Calculated properties

Q: What does rev-vdW-DF2//r2SCAN+rVV10 give for the reaction MoCp2H2 → MoH2(C5H5)* + C5H5* (MoCp2H2 = bis(cyclopentadienyl)dihydridomolybdenum) at a full inhibitor layer of butanethiol (bound by BuSH → C4H9S* + ½ H2; 5.6 per nm²) on TiN(100) (clean surface) (1.78 nm² supercell) (remark: not checked against measurements; from a constrained structure, not a true saddle; the inhibitors move aside, over an unknown barrier; the reference layer relaxed to a lower form)?
A: The ΔE‡ relative to the separated reactants is 7.72 eV, the activation energy from the adsorbed state is 8.07 eV and the inhibitor-induced shift in transition-state energy (inhibited minus uninhibited surface, each at its best site) is 9.40 eV.

Q: What does r2SCAN ΔSCF on r2SCAN+rVV10 geometries give for a W atom (bonded to 5 Cl, and to Al of the surface) of intact adsorbed WCl5 on pristine RuAl (110) facet (areal coverage of 1.00 per square nanometer) (remark: not checked against measurements; at best metastable, as a reacted form is lower; about the mean of a spin-split line; may include a change of magnetic state; less sure for a transition metal in a compound)?
A: The XPS chemical shift of W 4f7/2 vs. W bonded to 6 F in WF6(g) (adsorbate-free surface work function added) is -8.82 eV and the final-state (FS) term of the W 4f7/2 CLS (ref. W bound to 6 F in WF6 gas, adsorbate-free surface WF added) is -4.29 eV.

Q: What does PBEsol on r2SCAN geometries give for a Ru_i center in hexagonal NbN (P-6m2, #187) (remark: not checked against measurements)?
A: The E_sol(Ru) vs. bulk Ru is 10.48 eV.

Q: What does transition-state theory on optB88-vdW//r2SCAN+rVV10 give for MoO2Cl2 adsorbed on a full inhibitor layer of (dimethylamino)trimethylsilane (bound by SiMe3(NMe2) → SiC5H14N* + ½ H2; 2.0 per nm²), less one molecule per cell, on Mo(110) (clean surface) (surface cell area 1.54 nm², p = 10 Pa) (remark: not checked against measurements; with estimated vibrations)?
A: The log10(equilibrium coverage) of the molecularly adsorbed species at 400 °C, as a fraction of sites and with reactions neglected is 0.0.

Task: estimate the r2SCAN ΔSCF result for the (Mg_Zn + Al_Ga) complex in monoclinic InGaZnO4 (P2/m, #10) (Ga and Zn ordered in rows, charge 0, atom: Mg with 5 O at 1.97 to 2.20 Å, part of the defect) (remark: such values missed their lab check, which had only other elements; the frozen core may make Mg's shifts 10 to 20% too large).
Answer: Mg 2p core-level binding energy shift relative to substitutional Mg on the Zn site in charge state 0 0.03 eV, initial-state Mg 2p binding-energy shift with respect to the Mg_Zn defect with charge 0 0.02 eV and final-state component of the Mg 2p CLS (vs. Mg_Zn with q = 0) 0.01 eV

Q: What does HSE give for B on Ge's site next to a vacancy of Si in zinc-blende SiGe (F-43m) (an ordered alloy, charge 0, spin 1/2, about Cs symmetry)?
A: The combined contribution of all boron atoms to the net spin magnetisation is 0.00 electrons, the combined contribution of all germanium atoms to the net spin magnetisation is 0.72 electrons and the combined contribution of all silicon atoms to the net spin magnetisation is 0.28 electrons.

Q: What does PBEsol ΔSCF on HSE06 geometries give for a Si atom (bonded to 3 O at 1.62 to 1.64 Å and 1 Si at 2.42 Å; 1.3 Å into the amorphous SiO2 from the interface) in a stack of SiO2/Si(001) interface (remark: atoms' shifts narrowly missed their lab check; one small model of the interface; the frozen core made Si's shifts 12% too large in test molecules; includes this model's interface dipole)?
A: The Si 2p core-level shift with respect to the mean binding energy in the silicon interior is 2.64 eV, the initial-state ΔBE(Si 2p) vs. mean line in the Si interior is 1.42 eV and the ΔBE(Si 2p) from final-state screening (vs. silicon interior average) is 1.22 eV.

Q: What does optB88-vdW//rev-vdW-DF2 give for B–O bond cleavage in adsorbed BO, leaving B* and O*, on NbSi2(10-12) with Si termination (remark: not checked against measurements; the surface itself rearranges)?
A: The ΔEr (each adsorbed species calculated separately) is -0.78 eV.

Q: What does r2SCAN ΔSCF on r2SCAN+rVV10 geometries give for a surface Ir atom (bonded to H and 9 Ir, and to Si of the adsorbate; 0.2 Å above the adsorbate-free surface's top heavy atom; one of 2 alike) beside reacted SiH3 (split into SiH (on Ir) and 2 × H (on Ir)) on bare Ir(111) (coverage 0.98 per nm²) (remark: its lab check passed, but had no case like this; other products may be lower)?
A: The Ir 4f7/2 core-level binding energy (CLBE, Fermi-level reference, aligned to one measured peak) is 60.76 eV, the Ir 4f7/2 core-level shift with respect to the substrate line is -0.05 eV, the Ir 4f7/2 XPS shift due to initial-state effects, measured from the substrate's own peak is -0.32 eV and the relaxation contribution to the Ir 4f7/2 chemical shift with respect to the substrate peak is 0.27 eV.

Task: estimate the r²SCAN result for Cu substituting for Al at the Σ3 (111)[1-10] symmetric tilt grain boundary in CsCl-type NiAl (one solute atom per 0.57 nm²) (remark: not checked against measurements).
Answer: solute-induced change in the work of separation per solute atom in the Rice-Wang model, lowest-energy site on either fracture surface (negative = embrittling) -0.07 eV, change in the Griffith work of interfacial separation due to the solute (most stable site on either fracture surface) -0.02 J m⁻² and free surface segregation energy E_seg (bulk NiAl substitutional reference, solute in its lowest-energy site on either fracture surface, exothermic negative) -0.08 eV

Task: estimate the harmonic transition-state theory on RPBE//rev-vdW-DF2 result for cleavage of chlorine from surface-bound AlBrCl2, with AlBrCl and Cl both staying adsorbed, on Al3Ti(110) terminated by aluminum.
Answer: decadic logarithm of the forward rate coefficient in s⁻¹ at 200 °C 10.5, decadic logarithm of the forward rate coefficient in s⁻¹ at 300 °C 10.9, decadic logarithm of the forward rate coefficient in s⁻¹ at 400 °C 11.2, log10 kb (s⁻¹ per site, unit coverages) at 300 °C 11.2 and log10 of the reaction probability per incident gas molecule at 300 °C 0.0

Q: What does rev-vdW-DF2 give for CH3O* → CH3* + O* on Ni(111) (remark: this method missed its lab check)?
A: The activation energy from the adsorbed reactant is 1.29 eV.

Q: What does LAK on r2SCAN geometries give for an In atom (neighbours O at 2.13, 2.17, 2.18, 2.21, 2.21 and 2.24 Å; nearest metal Zn at 2.96 Å; 4.85 Å from the defect) at an O vacancy (charge +1; the missing O was bonded to 1 In and 3 Zn; nearest metals In at 2.2 Å, Zn at 2.2 Å, Zn at 2.3 Å, Zn at 2.5 Å and Zn at 3.7 Å) in amorphous 2:1:2 indium-gallium-zinc oxide (remark: a learned potential made the glass; it may ionize in a larger cell; this form is never the stable one in HSE06)?
A: The s-channel spin population in the atom's projector augmented-wave sphere is 0.004 electrons, the p-projected spin density integrated over the atomic PAW sphere is 0.000 electrons and the d contribution to the atomic spin moment inside the PAW sphere is 0.000 electrons.

Q: What does r2SCAN-D4//ωB97X-D3(BJ) give for the gas-phase electron-impact dissociative ionization e + NbO2(OH) → NbO2⁺ + OH + 2e (remark: not checked against measurements)?
A: The thermodynamic threshold energy at 0 K is 12.74 eV.

Task: estimate the r²SCAN result for polar orthorhombic ZrO2 (space group Pca2₁) (lattice-matched to the polar phase's (001) plane under +3% biaxial strain, in its own preferred orientation by energy) (remark: not checked against measurements).
Answer: energy relative to the polar orthorhombic Pca2_1 film -19.7 meV per formula unit

Q: What does one-shot HSE06 on r2SCAN+rVV10 orbitals and geometries give for a substrate-free cubic CeO2 film (Fm-3m fluorite phase, (111) orientation, 5 cation layers) (each surface carrying 5 added H2O per 51 Å²) (remark: not checked against measurements; some molecules are loosely bound and turn easily; sensitive to the arrangement of H; one-shot gaps come out too wide in this compound; the k-mesh can miss a band edge)?
A: The electron affinity from the bulk CBM, averaged over both surfaces is 2.38 eV.

Task: estimate the ωB97M-V//ωB97X-D3(BJ) result for the gas-phase dissociative electron attachment e⁻ + GeF4(NMe3) → GeF3(NMe3)⁻ (as loosely held pieces) + F (remark: not checked against measurements).
Answer: thermodynamic threshold energy at 0 K 2.11 eV

Q: What does r²SCAN give for hcp Ru Σ7 (21-30)[0001] symmetrical tilt grain boundary with H impurity (energetically preferred interstitial position, 0.61 nm² of boundary area per solute atom) (remark: this method missed its lab check)?
A: The energy change on moving the solute from an interstitial site in bulk Ru to the segregation site is -0.31 eV.

Q: What does HSE give for a Ge_Al center in AlN (lowest-energy configuration for each charge state) (remark: not checked against measurements)?
A: The change in charged-state formation energy at EF = VBM, q = -1, hydrostatic ΔV/V = -1.5% is 181 meV, the change in charged-state formation energy at EF = VBM, q = -1, hydrostatic ΔV/V = +1.5% is -181 meV, the strain-induced shift in formation energy under -2% in-plane biaxial strain on (001), q = -1, EF = E_VBM is 265 meV, the strain-induced shift in formation energy under +2% in-plane biaxial strain on (001), q = -1, EF = E_VBM is -328 meV, the ΔEf (q = -1, EF = E_VBM) at -1% strain under uniaxial stress along [100] is 52 meV and the ΔEf (q = -1, EF = E_VBM) at +1% strain under uniaxial stress along [100] is -59 meV.

Q: What does r²SCAN give for Cr segregant at the O-terminated Cu(111)/α-Al2O3(0001) coincidence interface (Γ = 1/0.72 atoms/nm², 13:4 interface supercell, twisted by 13.9°, Al2O3 lattice strained -4.2% and -4.2%) (remark: not checked against measurements; an idealized interface, with no sites tried inside the Al2O3; a lower, rearranged form isn't counted; the host has moments that may be an artifact)?
A: The solute segregation energy to the lowest-energy site from a substitutional site in bulk Cu (negative if bound) is -3.57 eV.

Q: What does LAK on r2SCAN geometries give for an In atom (bonded to 5 O; 3.99 Å from the defect) at an O vacancy (charge +2; the missing O was bonded to 2 In and 2 Zn; nearest metals Zn at 1.9 Å, In at 2.2 Å, In at 2.3 Å, Zn at 2.5 Å and In at 3.6 Å) in amorphous 3:1:2 indium-gallium-zinc oxide (remark: such values missed their lab check, which had only other elements; a learned potential made the glass)?
A: The quadrupole coupling constant C_Q of ¹¹⁵In is -166 MHz.

Task: estimate the BEEF-vdW on rev-vdW-DF2 geometries result for an ordered monolayer of the carboxylic acid C19H38O2 (R-COOH → RCOO* + ½ H2, R = octadecyl) on adsorbate-free Cu(111) surface (packing density 3.64 molecules/nm², 1 per supercell) (remark: not checked against measurements).
Answer: reaction energy per molecule relative to the uncoated surface and gas-phase molecules (negative = favorable) -1.44 eV and work function of the bare surface 4.99 eV

Task: estimate the PBEsol on r2SCAN geometries result for an excess Ru atom in non-crystalline Hf2Si2O5N2 (q = +1 e, Fermi level in mid-gap, arithmetic mean over the global-minimum sites of the cells) (remark: not checked against measurements; a learned potential made the glass).
Answer: insertion energy relative to bulk Ru 2.98 eV and solution energy relative to a free Ru atom -4.78 eV

Q: What does r2SCAN+rVV10 give for a wurtzite AlN(0001) film sandwiched between Si-terminated NiSi2(001) electrodes under short-circuit conditions (8 cation planes thick, fluorite-type NiSi2 strained to fit the film, abrupt single-domain model, planes counted from the interface that the polarization points away from) (remark: not checked against measurements; an electrode reconstructed)?
A: The local cation–anion polar displacement normal to the interface at cation plane 1 is 0.58 Å, the local cation–anion polar displacement normal to the interface at cation plane 2 is 0.60 Å, the local cation–anion polar displacement normal to the interface at cation plane 3 is 0.60 Å, the local cation–anion polar displacement normal to the interface at cation plane 4 is 0.60 Å, the local cation–anion polar displacement normal to the interface at cation plane 5 is 0.60 Å and the local cation–anion polar displacement normal to the interface at cation plane 6 is 0.60 Å.

Task: estimate the ωB97M-V/SMD//B3LYP-D4 result for oxidative attack by aqueous H2O2 on the Ge–H bond of the Ge model cluster GeH(GeH3)2-H (single-step oxidation in 1 M etchant, 3 extra water molecules treated explicitly) (remark: this method missed its lab check).
Answer: reactant complex (RC) electronic energy relative to infinitely separated reactants -24.2 kJ/mol and electronic energy of the post-reaction complex with respect to the separated reactants -397.4 kJ/mol

Task: estimate the ωB97M-V//PBE0-D3(BJ) result for the gas-phase reaction Mo(OEt)6 → Mo(OEt)5 + OEt (remark: not checked against measurements).
Answer: enthalpy of bond dissociation at 298 K 201.8 kJ/mol, reaction free energy at 298 K and 1 bar 136 kJ/mol, reaction free energy at 500 K and 1 bar 90 kJ/mol and reaction free energy at 700 K and 1 bar 45 kJ/mol

Q: What does optB88-vdW//r2SCAN+rVV10 give for the reaction O-H* + MoCl5 → O-MoCl4* + HCl at a full inhibitor layer of pivalic acid (bound by tBuCOOH + OH* → C5H9O2* + H2O; 2.8 per nm²) on amorphous SiO2 with 4.1 OH/nm² (1.45 nm² supercell) (remark: not checked against measurements; one patch of a glass that a learned potential made; the slab has a lower form)?
A: The ΔE‡ relative to the separated reactants is 0.76 eV, the activation energy from the adsorbed state is 1.88 eV, the inhibitor-induced shift in transition-state energy (inhibited minus uninhibited surface, each at its best site) is 1.38 eV, the adsorbed-product state energy with respect to the isolated reactants is -0.77 eV and the reaction energy from the separated reactants to the separated products is -0.45 eV.

Task: estimate the r2SCAN + Landauer transport result for the (307) symmetric tilt boundary with tilt axis [010] in C11b WSi2 (remark: this method missed its lab check on pure metals' clean boundaries; sensitive to the cell, as the crystal has few channels).
Answer: AR 8.01 fΩ m², average reflection probability R 55.5 % and ballistic Landauer conductance per unit area 0.06930 ×10¹⁵ S/m²

Task: estimate the r²SCAN result for wurtzite AlN co-doped with Mg (25% of cation sites) and Ta (12.5% of cation sites) ((0001) layer biaxially strained by +2%, one Al30Mg12Ta6N48 quasirandom cell, no configurational averaging) (remark: not checked against measurements).
Answer: a-axis length 3.286 Å and unit-cell parameter c 4.958 Å

Task: estimate the HSE result for an Au_Ge center in Ge (μ_tot(q = +1) = 0 μB, μ_tot(q = 0) = 1 μB) (remark: the spin is unsure).
Answer: ΔQ in the one-dimensional configuration coordinate diagram (+1/0) 2.39 amu^½ Å and ΔR_max between charge states +1 and 0 0.09 Å

Task: estimate the B3LYP-D4/C-PCM with 12 explicit outer waters result for the neutral complex [Cu(C2H7NO)(OH)] in water (linear, singlet, ligand bound by 1 amine N, protonated at alcohol O; ligand, in any protonation state: ethanolamine).
Answer: average Cu–N(amino) bond distance 1.922 Å, mean Cu–O(hydroxido) bond length 1.864 Å, number of solute–outer water hydrogen bonds with the solute as donor 2 and number of H-bonds accepted from outer-shell waters 4

Task: estimate the HSE06 on r2SCAN+rVV10 geometries result for In-for-Ga substitution at the (21-30) 180° domain wall of wurtzite-structure GaN (an IDB* broken by a kink at every 2.5 cells, which steps forward by shifting these kinks along, carrying one defect of charge 0 on every 87 Å² of wall) (remark: not checked against measurements).
Answer: E_bind (defect–wall, positive when attractive) 0.017 eV and magnitude of ΔE between the domains on either side of the wall 0.000 eV